Simulation summary

N₂WY (space group P1̄, No. 2)
functional: HSE06
calculated minimum direct band gap: 0.75 eV
calculated band gap with SOC: 0.28 eV

ReW₄ (space group Fmmm, No. 69), (001) facet
functional: r2SCAN
surface energy per unit area: 3.26 J m-2

Bi7OsSb24S48 (space group P1)
functional: r2SCAN+rVV10
elastic shear modulus: 17 GPa
Young modulus: 42 GPa

AlGaSb₂ (space group P4̄m2, No. 115)
functional: HSE06+D3
calculated VBM–CBM gap: 1.17 eV

NbOsTa₂ (space group Fm3̄m, No. 225), (110) facet
functional: r2SCAN
remark: on (110), with the saddle 0.62 eV below the gas
r²SCAN barrier height Eb for dissociative chemisorption of gaseous H₂O: 0.00 eV

Bi₃In₄S₁₀ (space group P1̄, No. 2)
functional: r2SCAN+rVV10
bulk modulus B: 54 GPa

CoPd₃ (space group Pnma, No. 62)
functional: r2SCAN
calculated VBM–CBM gap: 0.00 eV

HfGeO4 (space group I41/a), (001) surface
functional: band alignment (HSE06, as a correction to r2SCAN)
conduction-band discontinuity ΔEC relative to cubic SiC at the HSE06 level: 1.73 eV
hole barrier height Φh from cubic-phase SiC (HSE06): 2.28 eV
minimum band offset relative to cubic SiC at the most stable surface (HSE06): 1.73 eV